Calculated properties

Al3BiO6 (space group Pm, monoclinic) was studied in DFT (PBE), where its ⟨dNN⟩ (Bi site, 5-fold coordination) equals 2.387 Å.